Compound & Case & Method & Minimum adsorbate–surface N–Rh distance [Å] & r(N–H) within the adsorbate [Å] \\
\hline
NH$_2$ adsorbate on Rh(111) precovered with ethylcyclopentadienyl at an areal density of 1.9 nm⁻² & periodic surface cell of 1.57 square nanometres & rev-vdW-DF2 & 2.07 & 1.02 \\